Simulation summary

1. ZrSiO4 (I41/amd), vacancy of Zr, charge +1, spin 1/2, about C1 symmetry, nucleus: O with 1 Si at 1.63 Å and 2 Zr at 2.11 to 2.32 Å, 2.77 Å from the atom with the most spin: DD-PBE0 on HSE06 geometries (remark: the state is in doubt) isotropic hyperfine interaction with the oxygen-17 nucleus -5.70 MHz, anisotropic ¹⁷O hyperfine coupling constant b (A∥ = a + 2b) -5.08 MHz, Voronoi spin population of the atom 0.026 electrons